First-principles data

1. BaRhPdSi2 [I-4m2]: DFT-r2SCAN interband ε2 (0.5 eV) 39, interband ε2 (0.75 eV) 20, interband ε2 (1 eV) 15, interband ε2 (1.25 eV) 15, interband ε2 (1.5 eV) 20, interband ε2 (2 eV) 9.2
2. cubic ReBe₂₂ [No. 227]: DFT-r2SCAN interband ε2 (3 eV) 17, interband ε2 (5 eV) 11
3. tetragonal YInSn₂ [No. 139]: DFT-r2SCAN interband ε2 (3 eV) 14, interband ε2 (5 eV) 5.4
4. SrMgAu [P4/nmm]: DFT-r2SCAN interband ε2 (0.5 eV) 59, interband ε2 (0.75 eV) 22, interband ε2 (1 eV) 15, interband ε2 (1.25 eV) 20, interband ε2 (1.5 eV) 20, interband ε2 (2 eV) 13
5. cubic TaNi₄Ir [No. 216]: DFT-r2SCAN interband ε2 (0.5 eV) 107, interband ε2 (0.75 eV) 99, interband ε2 (1 eV) 47, interband ε2 (1.25 eV) 35, interband ε2 (1.5 eV) 35, interband ε2 (2 eV) 30
6. orthorhombic Mg₂Pd₇Sb₂ [No. 44]: DFT-r2SCAN interband ε2 (0.5 eV) 65, interband ε2 (0.75 eV) 41, interband ε2 (1 eV) 31, interband ε2 (1.25 eV) 21, interband ε2 (1.5 eV) 23, interband ε2 (2 eV) 15
7. tetragonal V₃MoMn₂ [No. 123]: DFT-r2SCAN interband ε2 (0.5 eV) 75, interband ε2 (0.75 eV) 42, interband ε2 (1 eV) 39, interband ε2 (1.25 eV) 44, interband ε2 (1.5 eV) 39, interband ε2 (2 eV) 29
8. hexagonal Sc₃Zr₃NiTe₂ [No. 189]: DFT-r2SCAN interband ε2 (0.5 eV) 55, interband ε2 (0.75 eV) 34, interband ε2 (1 eV) 31, interband ε2 (1.25 eV) 28, interband ε2 (1.5 eV) 19, interband ε2 (2 eV) 15
9. rhombohedral NaSr₃Mg₈ [No. 160]: DFT-r2SCAN interband ε2 (3 eV) 5.1, interband ε2 (5 eV) 1.7
10. rhombohedral YCo₂Ga [No. 166]: DFT-r2SCAN interband ε2 (0.5 eV) 38, interband ε2 (0.75 eV) 24, interband ε2 (1 eV) 23, interband ε2 (1.25 eV) 22, interband ε2 (1.5 eV) 20, interband ε2 (2 eV) 18
11. orthorhombic La₃C₂Br₃ [No. 20]: r²SCAN+rVV10 interband ε2 (3 eV) 3.7, interband ε2 (5 eV) 2.9
12. hexagonal Ca₂PtGa₃ [No. 194]: DFT-r2SCAN interband ε2 (3 eV) 16, interband ε2 (5 eV) 7.4
13. tetragonal BaAg₂BiAs [No. 129]: r²SCAN+rVV10 interband ε2 (0.5 eV) 20, interband ε2 (0.75 eV) 20, interband ε2 (1 eV) 10, interband ε2 (1.25 eV) 7.5, interband ε2 (1.5 eV) 5.1, interband ε2 (2 eV) 8.9
14. cubic CaYCuZn [No. 216]: DFT-r2SCAN interband ε2 (3 eV) 9.1, interband ε2 (5 eV) 7.3
15. tetragonal Ni₅ZnSe [No. 123]: DFT-r2SCAN interband ε2 (3 eV) 9.8, interband ε2 (5 eV) 5.9
16. tetragonal LiWPt₆ [No. 123]: DFT-r2SCAN interband ε2 (0.5 eV) 48, interband ε2 (0.75 eV) 48, interband ε2 (1 eV) 55, interband ε2 (1.25 eV) 56, interband ε2 (1.5 eV) 45, interband ε2 (2 eV) 39
17. hexagonal V₂Rh₃Ir₃ [No. 187]: DFT-r2SCAN interband ε2 (0.5 eV) 54, interband ε2 (0.75 eV) 47, interband ε2 (1 eV) 40, interband ε2 (1.25 eV) 47, interband ε2 (1.5 eV) 58, interband ε2 (2 eV) 60
18. tetragonal Ba₃MgZn₂ [No. 123]: DFT-r2SCAN interband ε2 (0.5 eV) 43, interband ε2 (0.75 eV) 33, interband ε2 (1 eV) 23, interband ε2 (1.25 eV) 14, interband ε2 (1.5 eV) 11, interband ε2 (2 eV) 13
19. MnP-type NiGe: DFT-r2SCAN interband ε2 (3 eV) 14, interband ε2 (5 eV) 13
20. tetragonal Sc₂Ir₄GaAl [No. 123]: DFT-r2SCAN interband ε2 (3 eV) 9.4, interband ε2 (5 eV) 17
21. tetragonal CaAg₈Zn₄ [No. 139]: DFT-r2SCAN interband ε2 (0.5 eV) 99, interband ε2 (0.75 eV) 48, interband ε2 (1 eV) 27, interband ε2 (1.25 eV) 30, interband ε2 (1.5 eV) 20, interband ε2 (2 eV) 10
22. tetragonal MgCu₄ZnGa₂ [No. 123]: DFT-r2SCAN interband ε2 (0.5 eV) 36, interband ε2 (0.75 eV) 13, interband ε2 (1 eV) 3.8, interband ε2 (1.25 eV) 2.6, interband ε2 (1.5 eV) 7.3, interband ε2 (2 eV) 26
23. cubic CuFe₂Se₄ [No. 227]: DFT-r2SCAN interband ε2 (3 eV) 8.6, interband ε2 (5 eV) 3.2
24. trigonal YbMn₂Sb₂ [No. 164]: r²SCAN+rVV10 interband ε2 (3 eV) 14, interband ε2 (5 eV) 9.1
25. orthorhombic Hf₂TiAl [No. 51]: DFT-r2SCAN interband ε2 (3 eV) 15, interband ε2 (5 eV) 10
26. rhombohedral Sc₈C₃N [No. 166]: DFT-r2SCAN interband ε2 (3 eV) 5.9, interband ε2 (5 eV) 7.5
27. tetragonal Ta₂NbGa [No. 123]: DFT-r2SCAN interband ε2 (3 eV) 19, interband ε2 (5 eV) 12
28. tetragonal Mg₄RhAg₃ [No. 123]: DFT-r2SCAN interband ε2 (3 eV) 6.4, interband ε2 (5 eV) 3.1
29. tetragonal Sc₄Ge₂O [No. 139]: DFT-r2SCAN interband ε2 (0.5 eV) 41, interband ε2 (0.75 eV) 20, interband ε2 (1 eV) 13, interband ε2 (1.25 eV) 14, interband ε2 (1.5 eV) 13, interband ε2 (2 eV) 14
30. tetragonal Sr₂RhCu₃Ge₄ [No. 115]: DFT-r2SCAN interband ε2 (0.5 eV) 61, interband ε2 (0.75 eV) 38, interband ε2 (1 eV) 40, interband ε2 (1.25 eV) 30, interband ε2 (1.5 eV) 18, interband ε2 (2 eV) 10
31. rhombohedral Sc₄Rh₂InGa [No. 166]: DFT-r2SCAN interband ε2 (0.5 eV) 71, interband ε2 (0.75 eV) 41, interband ε2 (1 eV) 15, interband ε2 (1.25 eV) 8.9, interband ε2 (1.5 eV) 7.4, interband ε2 (2 eV) 5.7
32. CuPt2RhO6 [Cmmm]: r²SCAN+U interband ε2 (3 eV) 10, interband ε2 (5 eV) 5.8